Simulation summary

Formula; System; Theory; Remark; Lower limit of log10 of the uptake rate on W(110) over that on SiO2 (150 °C); Lower limit of log10 of the uptake rate on W(110) over that on SiO2 (250 °C); Lower limit of log10 of the uptake rate on W(110) over that on SiO2 (350 °C); Upper limit of log10 of the uptake rate on W(110) over that on SiO2 (150 °C); Upper limit of log10 of the uptake rate on W(110) over that on SiO2 (250 °C); Upper limit of log10 of the uptake rate on W(110) over that on SiO2 (350 °C)
bare W(110) vs. a-SiO2 (4.1 OH/nm²); "initial uptake of HfCl4 after the inhibitor iodoethane (100 Pa; a full layer wherever it stays), P_prec = 10 Pa"; transition-state theory on r2SCAN+rVV10 (no better than guessing on published processes); "this method missed its lab check on sticking probabilities; first steps on ideal surfaces, not a film's selectivity; one patch of a glass that a learned potential made; the limits are for a further step that takes 1 s or no time; the slab has a lower form; this approach missed its lab check on selectivity; uptake on W(110) is rough"; -17.5; -17.6; -17.6; -4.5; -4.5; -4.4